Calculated properties

Cl-substituted ZnTe (F-43m, 1.56% Cl occupancy on the Te site, 2.8×10²⁰ cm⁻³), neutral dopants in a periodic supercell, undoped r2SCAN+rVV10 lattice parameters by DFT (r2SCAN) (remark: the same calculation in HSE06 missed its lab check) => spin-orbit correction to the optical effective mass m*_opt in a rigid-band model of the pristine host at equal electron density 1 %
rutile GeO2 (P42/mnm) with W on 2.08% of the Ge sites (7.5×10²⁰ cm⁻³), periodic array of neutral dopants, at the undoped r2SCAN lattice, site symmetry mmm by DFT (r2SCAN) (remark: the same calculation in HSE06 missed its lab check; another form is close in energy, and other methods may prefer it; dopant states pin the Fermi level, so the carrier count is an estimate) => spin-orbit correction to the optical effective mass m*_opt in a rigid-band model of the pristine host at equal electron density 0.0 %
BN in the cubic F-43m structure with 1.56% of the N atoms replaced by Se (1.3×10²¹ cm⁻³), neutral dopants in a periodic supercell, undoped r2SCAN lattice parameters by DFT (r2SCAN) (remark: the same calculation in HSE06 missed its lab check) => spin-orbit correction to the optical effective mass m*_opt in a rigid-band model of the pristine host at equal electron density 0.0 %
Zn2SnO4 (P4122):Ta_Sn 12.5%, 1.5×10²¹ cm⁻³, neutral dopants in a periodic supercell, undoped r2SCAN lattice parameters by DFT (r2SCAN) (remark: the same calculation in HSE06 missed its lab check) => spin-orbit correction to the optical effective mass m*_opt in a rigid-band model of the pristine host at equal electron density 0.0 %
anatase TiO2 (I41/amd) with a 0.781% H fraction on the O sublattice (4.6×10²⁰ cm⁻³), neutral dopants in a periodic supercell, undoped r2SCAN lattice parameters by DFT (r2SCAN) (remark: the same calculation in HSE06 missed its lab check) => spin-orbit correction to the optical effective mass m*_opt in a rigid-band model of the pristine host at equal electron density 0.0 %
α-Ga2O3 (R-3c) doped with Ti on 1.56% of the Ga sites (6.5×10²⁰ cm⁻³), periodic array of neutral dopants, at the undoped r2SCAN lattice, site symmetry 1 by DFT (r2SCAN) (remark: the same calculation in HSE06 missed its lab check; another form is close in energy, and other methods may prefer it; dopant states pin the Fermi level, so the carrier count is an estimate) => spin-orbit correction to the optical effective mass m*_opt in a rigid-band model of the pristine host at equal electron density 0.0 %
BP (F-43m) with 6.25% of the B atoms replaced by Be (2.7×10²¹ cm⁻³), neutral dopants in a periodic supercell, undoped r2SCAN lattice parameters by DFT (r2SCAN) (remark: the same calculation in HSE06 missed its lab check) => spin-orbit-induced change in the Drude effective mass of the dopant-free host with the same number of holes in rigid bands 1 %
Se-substituted InSb (F-43m, 6.25% Se occupancy on the Sb site, 9.0×10²⁰ cm⁻³), neutral dopants in a periodic supercell, undoped r2SCAN+rVV10 lattice parameters by DFT (r2SCAN) (remark: the same calculation in HSE06 missed its lab check) => spin-orbit correction to the optical effective mass m*_opt in a rigid-band model of the pristine host at equal electron density 1 %
wurtzite-phase CdS (P6_3mc) with an Ga concentration of 5.5×10²⁰ cm⁻³ (2.78% of the Cd sites), neutral dopants in a periodic supercell, undoped r2SCAN+rVV10 lattice parameters by DFT (r2SCAN) (remark: the same calculation in HSE06 missed its lab check) => spin-orbit correction to the optical effective mass m*_opt in a rigid-band model of the pristine host at equal electron density 0.0 %
GaAs (F-43m) with Hf on 3.12% of the Ga sites (6.9×10²⁰ cm⁻³), periodic array of neutral dopants, at the undoped r2SCAN lattice by DFT (r2SCAN) (remark: the same calculation in HSE06 missed its lab check; dopant states pin the Fermi level, so the carrier count is an estimate) => spin-orbit correction to the optical effective mass m*_opt in a rigid-band model of the pristine host at equal electron density -1 %
ZnTe (F-43m) with 6.25% of the Zn atoms replaced by Cu (1.1×10²¹ cm⁻³), neutral dopants in a periodic supercell, undoped r2SCAN+rVV10 lattice parameters by DFT (r2SCAN) (remark: the same calculation in HSE06 missed its lab check) => spin-orbit-induced change in the Drude effective mass of the dopant-free host with the same number of holes in rigid bands 21 %